DFT results

[r²SCAN] D022 TiAl3: density of states within about 0.2 eV of the Fermi level = 0.409 states/eV per atom, mean Fermi velocity = 4.963 10⁵ m/s
[GGA-PBE] indium scandium nitride InScN2 [P3m1] (remark: doubtful): hole mass (harmonic mean over directions) = 0.548 m_e
[GGA-PBEsol] Li2PdH2 [I4/mmm]: energy of formation = -0.46 eV per atom
[GGA-PBEsol] MgAuSb [F-43m]: shear modulus (Hill average) = 28.17 GPa, Young's modulus (Hill average) = 75.63 GPa, elastic constant C11 = 104.7 GPa, elastic constant C12 = 67.70 GPa, elastic constant C44 = 37.33 GPa, highest zone-centre vibration of the computed cell = 219.8 cm⁻¹
[LDA] Cd2SSe [P-4m2]: computed band gap = 0.54 eV
[optB86b-vdW] NaCl-type ScS: density of states within about 0.2 eV of the Fermi level = 0.511 states/eV per atom, mean Fermi velocity = 7.435 10⁵ m/s, Drude plasma energy (mean over directions) = 6.751 eV, resistivity times mean free path, ρλ (mean over directions) = 8.467 10⁻¹⁶ Ω m²
[r²SCAN] magnesium calcium oxide MgCaO2 [R-3m]: computed smallest direct gap = 5.293 eV
[r²SCAN] NbWMo2 [Fm-3m] (remark: without LO-TO splitting): top optical phonon = 252 cm⁻¹